crystal & space group & method & heat of formation [eV/atom] \\
\hline
ZnSnN$_2$ & P3m1, No. 156 & BLYP & 0.22 \\
MgAlGaO$_4$ & Imma, No. 74 & MACE-MPA-0 (machine-learned potential) & -2.70 \\